Simulation summary

gaseous SbCl3(thf)⁺, doublet, cation of: trichloro(tetrahydrofuran)antimony by ωB97X-D3(BJ) => energy of zero-point vibrations 3.359 eV
gaseous BH2(NiPr2), name: (diisopropylamino)borane by ωB97X-D3(BJ) => energy of zero-point vibrations 5.974 eV
gaseous YCl3(PMe3), name: trichloro(trimethylphosphine)yttrium by ωB97X-D3(BJ) => energy of zero-point vibrations 3.221 eV
gaseous NbF5(thf)⁺, doublet, in loosely held pieces, cation of: pentafluoro(tetrahydrofuran)niobium by ωB97X-D3(BJ) => energy of zero-point vibrations 3.458 eV
gaseous TeMe(OSiMe3)⁺, doublet, cation of: methyl(trimethylsiloxo)tellurium by ωB97X-D3(BJ) => energy of zero-point vibrations 4.154 eV
gaseous Zr(OMe)4(SMe2)⁻, doublet, anion of: (dimethyl sulfide)tetramethoxozirconium by ωB97X-D3(BJ) (remark: more diffuse functions might bind the anion more; the ion is at best metastable) => energy of zero-point vibrations 6.563 eV
gaseous Nb(iPr)F4⁻, doublet, anion of: tetrafluoro(isopropyl)niobium by ωB97X-D3(BJ) => energy of zero-point vibrations 2.724 eV
gaseous NbCl4(OiPr), name: tetrachloro(isopropoxo)niobium by ωB97X-D3(BJ) => energy of zero-point vibrations 2.853 eV
gaseous Fe(CO)3(py)⁻, doublet, anion of: tricarbonyl(pyridine)iron by ωB97X-D3(BJ) => energy of zero-point vibrations 3.041 eV
gaseous Co(CO)2(NO)(thf), name: dicarbonyl(nitrosyl)(tetrahydrofuran)cobalt by ωB97X-D3(BJ) => energy of zero-point vibrations 3.885 eV
gaseous Ti(CH2Ph)Cl3⁺, doublet, cation of: (benzyl)trichlorotitanium by ωB97X-D3(BJ) => energy of zero-point vibrations 3.343 eV
gaseous Co(CO)2(NO)(NMe3)⁺, doublet, cation of: dicarbonyl(nitrosyl)(trimethylamine)cobalt by ωB97X-D3(BJ) => energy of zero-point vibrations 3.976 eV
gaseous MgCpPh⁺, doublet, cation of: (cyclopentadienyl)(phenyl)magnesium by ωB97X-D3(BJ) => energy of zero-point vibrations 4.764 eV
gaseous Co(tBu-dad)2⁻, triplet, anion of: bis(1,4-di-tert-butyl-1,4-diazabutadiene)cobalt by ωB97X-D3(BJ) => energy of zero-point vibrations 15.672 eV
gaseous Pt(OH)(hfac)⁻, doublet, anion of: (hexafluoroacetylacetonato)(hydroxo)platinum by ωB97X-D3(BJ) => energy of zero-point vibrations 2.164 eV
gaseous V(NtBu)F3, name: (tert-butylimido)trifluorovanadium by ωB97X-D3(BJ) => energy of zero-point vibrations 3.676 eV